r2SCAN gives an O atom (bonded to 2 Ga and 1 Zn; 3.20 Å from the defect) at an O vacancy (charge 0; the missing O was bonded to 1 Ga and 2 Zn; nearest metals Zn at 1.8 Å, Zn at 2.4 Å, Ga at 3.5 Å, Zn at 3.6 Å and Zn at 3.6 Å) in InGaZnO4 in the amorphous state (remark: not checked against measurements; a learned potential made the glass; it may ionize in a larger cell; includes a lasting rearrangement of the glass; with the core hole its sign may differ) an initial-state O 1s core-level shift (CLS) from the mean O binding energy in the defect-free film of -0.04 eV and an initial-state ΔBE(O 1s) vs. the same atom without the defect of -0.13 eV.
HSE06 predicts that F incorporated on the C sublattice (FC) in 3C-carborundum (space group F-43m, No. 216) (most stable geometry for each charge state) (remark: it may have changed its form; a charge isn't stable at this strain; not checked against measurements) has an Ev-referenced +3/+2 charge-state transition energy at -2% biaxial strain in the (001) plane, most favourable orientation of 0.936 eV and an ε(+3/+2) − E_VBM for the lowest-energy orientation under [110] uniaxial stress at -1% strain of 1.017 eV.
a mean-field microkinetic model on rev-vdW-DF2 (worse than guessing on published processes) predicts that the CpRh(COD)/HI/H2 thermal ALD process for Rh on Rh(111) (doses: 10 Pa for 2 s then 100 Pa for 10 s then 100 Pa for 10 s, with 5 s purges, cod: 1,5-cyclooctadiene) (remark: this model missed its lab check; the model has no sink for the precursor's carbon, so any that stays limits growth; no sign that the precursor is stable; the precursor may go on decomposing, so the real window may end far lower; the film may be impure; by-products leave only because the model's crowding weakens their binding) has an upper bound of the ALD temperature window, 50–400 °C scan of 400 °C.
harmonic transition-state theory on rev-vdW-DF2 gives the reaction Mo((CH3)3CN)2(N(CH3)2)2* → Mo(CH3C(CH2)(CH3)N)((CH3)3CN)(N(CH3)2)2* + H* on Mo(110) precovered with 9.1 O per nm² (1.75 nm² cell) (remark: this method missed its lab check on clean surfaces' barriers; the layer rearranges into a higher form than its reference, and a lower one may exist; may be too fast, as any rise to the separated fragments isn't counted) a log10 of the rate constant of the forward reaction in s⁻¹ at 200 °C of 0.6, a log10 of the rate constant of the forward reaction in s⁻¹ at 300 °C of 2.8 and a log10 of the rate constant of the forward reaction in s⁻¹ at 400 °C of 4.3.
r2SCAN on r2SCAN+rVV10 geometries predicts that intact adsorbed BCl3 on bare Si(100) slab with p(2×2) dimer buckling (surface coverage 0.85 nm⁻²) (remark: at best metastable, as a reacted form is lower) has a ΔE_vac relative to the adsorbate-free surface of 0.95 eV.
vdW-DF2 gives diethylzinc on clean Ta(110) (coverage 0.81 per nm², reacted: split into ZnC2H5 (on Ta) and C2H5 (on Ta), 1 Zn-C bond opened) (remark: the same calculation in r2SCAN+rVV10 missed its lab check; other products may be lower) an adsorption energy of the reacted state relative to the gas-phase molecule (negative if exothermic) of -1.75 eV.
optB88-vdW//rev-vdW-DF2 predicts that the reaction RuCp2(g) + 10 NH3(g) → Ru(s) + 10 HCN(g) + 15 H2(g) (remark: this method missed its lab check, putting depositions too far uphill) has a ZPE-uncorrected reaction energy (electronic energies only) of 18.99 eV, a ΔrG at 200 °C, pi = 1 bar for every gas of 6.39 eV, a ΔrG at 300 °C, pi = 1 bar for every gas of 4.49 eV and a ΔrG at 400 °C, pi = 1 bar for every gas of 2.54 eV.
transition-state theory on r2SCAN+rVV10 gives one N2 molecule in amorphous sp²-bonded BN (remark: not checked against measurements; the glass is a bond-switching model; for the intact gas, which may also react with the glass; may be too low, as a cell with no path isn't counted; uncertain by an order of magnitude or more; a real film may be far more permeable) a log10 of the permeation coefficient in mol/(m·s·Pa) (low-pressure limit, 25 °C, median of 3 cells) of -43.5, a log10 of the permeation coefficient in mol/(m·s·Pa) (low-pressure limit, 200 °C, median of 3 cells) of -33.1 and a log10 of the permeation coefficient in mol/(m·s·Pa) (low-pressure limit, 400 °C, median of 3 cells) of -27.8.
a collision-limit estimate on PBE0-D3(BJ) with Lindemann falloff gives the gas-phase reaction Al(CH3CH(CH2)CH3)2I → Al(CH3CH(CH2)CH3)I + CH3CH(CH2)CH3 (remark: not checked against measurements) a decadic logarithm of the maximum rate coefficient in s⁻¹ at 300 °C in 100 Pa of N2 of -7.3.
r2SCAN+rVV10 gives Be-Ge co-doped wurtzite AlN with 8.33% Be and 8.33% Ge on the cation sites (fully relaxed Al40Be4Ge4N48 supercell, one special quasi-random structure) (remark: this method missed its lab check) an ε∞ (E ⊥ c) of 4.34 and an ε∞,∥ of 4.56.
B2GP-PLYP-D3(BJ)//ωB97X-D3(BJ) gives electron-impact ion-pair formation from gas-phase CrOBr3 giving CrOBr2⁺ and Br⁻ (remark: not checked against measurements; spin-contaminated) an Eth (thermochemical, 0 K) of 8.84 eV.
r2SCAN+SOC + Boltzmann transport gives Ag2ScAl (space group Fm-3m) (remark: the same calculation in r2SCAN missed its lab check) an EMFP at 295 K (ρλ product / phonon-limited resistivity) of 7.99 nm and an electronic mean free path at 295 K, weighted by contribution to the current of 8.65 nm.